GGA-PBE gives HfSiGe2 (Pm) an avg. NN distance at the Hf site (4 neighbors) of 2.774 Å.
GGA-PBEsol predicts that HfSiO4 (P2) has an avg. NN distance at the Hf site (4 neighbors) of 1.928 Å.
GGA-PBE predicts that HfSi2Ge3 (Cm) has an avg. NN distance at the Hf site (4 neighbors) of 2.833 Å.
GGA-PBEsol predicts that Ge3Hf3N8 (Pm) has an avg. NN distance at the Hf site (4 neighbors) of 2.036 Å.
GGA-PBE predicts that Li5HfP3 (C2/c) has an avg. NN distance at the Hf site (4 neighbors) of 2.504 Å.